Calculated properties

* α-Al2O3 (R-3c), C on Al's site next to a vacancy of Al, charge 0, spin 1, about C1 symmetry, nucleus: O with 4 Al at 1.86 to 2.04 Å, 9.98 Å from the atom with the most spin: PBEsol on HSE06 geometries (remark: the ground state is unsure) isotropic ¹⁷O HFCC -8.07 MHz, ¹⁷O anisotropic HFCC A_aniso (A∥ = A_iso + 2A_aniso) -10.4 MHz, ¹⁷O quadrupolar coupling constant CQ 2.89 MHz, spin density integrated over the atom's Voronoi cell 0.126 electrons